With r2SCAN, we obtain for PbW2Re2O12 (Fmmm) a magnetic moment of 0.00 μ_B/atom.
Calculations on Ag2ZnSiO4 (C2221) with r2SCAN yield a magnetic moment of 0.00 μ_B/atom.
Calculations on double perovskite Ba2ScTaO6 with r2SCAN yield a magnetic moment of 0.00 μ_B/atom.
With PBEsol, we obtain for In11S16 (C2/m) a magnetic moment of 0.00 μ_B/atom.
Calculations on Sc6Mg2Zn (I4/mmm) with LDA yield a magnetic moment of 0.00 μ_B/atom.
With r2SCAN+U, we obtain for Pb2WO5 (C2/m) a magnetic moment of 0.00 μ_B/atom.
Calculations on ordered SnAs0.25P0.75 (P-3) with r2SCAN+rVV10 yield a magnetic moment of 0.00 μ_B/atom.
Calculations on perovskite cadmium titanate (Pnma) with HSE06 yield a magnetic moment of 0.00 μ_B/atom.
With HSE06, we obtain for CuGaGe2Te6 (C222) a magnetic moment of 0.00 μ_B/atom.
Calculations on schafarzikite-type zinc antimonite with r2SCAN yield a magnetic moment of 0.00 μ_B/atom.
Calculations on BaTiSi2O7 (P4/mbm) with r2SCAN yield a magnetic moment of 0.00 μ_B/atom.
With r2SCAN, we obtain for WO2F (P3121) a magnetic moment of 0.00 μ_B/atom.
Calculations on VCr2SiB5 (Pmm2) with r2SCAN yield a magnetic moment of 0.00 μ_B/atom.
With r2SCAN, we obtain for HfMnCo2 (Fm-3m) a magnetic moment of 1.28 μ_B/atom.
With r2SCAN, we obtain for Ag4Cd4Ga3AlTe6Se6 (P1) a magnetic moment of 0.00 μ_B/atom.
Calculations on Sn2TeSe (P21) with r2SCAN+rVV10 yield a magnetic moment of 0.00 μ_B/atom.
Calculations on CaMgZr3C2O3 (R3m) with r2SCAN yield a magnetic moment of 0.00 μ_B/atom.
With HSE06, we obtain for CsMgAlP2 (Cccm) a magnetic moment of 0.00 μ_B/atom.
With r2SCAN+rVV10, we obtain for 1T-germanium disulfide (P-3m1) a magnetic moment of 0.00 μ_B/atom.
With r2SCAN+rVV10, we obtain for NaLiZnGeSe4 (I-4) a magnetic moment of 0.00 μ_B/atom.
With r2SCAN, we obtain for Ba3Nb6Si4O26 (P-62m) a magnetic moment of 0.00 μ_B/atom.
Calculations on Li2Pt (P6/mmm) with r2SCAN yield a magnetic moment of 0.00 μ_B/atom.
Calculations on GeRe2O6 (P-31m) with r2SCAN yield a magnetic moment of 0.00 μ_B/atom.
Calculations on ThNiSi (P63/mmc) with r2SCAN yield a magnetic moment of 0.00 μ_B/atom.
With r2SCAN, we obtain for HoRu3B2 (P6/mmm) (remark: 4f moments left out) a magnetic moment of 0.00 μ_B/atom.
With r2SCAN+rVV10, we obtain for Co2AlRh3S8 (R-3m) a magnetic moment of 0.00 μ_B/atom.
Calculations on Cu3AuH (Pm-3m) with r2SCAN yield a magnetic moment of 0.00 μ_B/atom.
Calculations on CoBeB (P-62m) with r2SCAN yield a magnetic moment of 0.00 μ_B/atom.
With r2SCAN, we obtain for Sr3Al2Si3O12 (Ia-3d) a magnetic moment of 0.00 μ_B/atom.
With r2SCAN+rVV10, we obtain for Ba2HfS4 (I4/mmm) a magnetic moment of 0.00 μ_B/atom.
With r2SCAN, we obtain for ScZrPd6 (Fm-3m) a magnetic moment of 0.00 μ_B/atom.
Calculations on Sr2Bi2ZnTi3O12 (P42cm) with r2SCAN yield a magnetic moment of 0.00 μ_B/atom.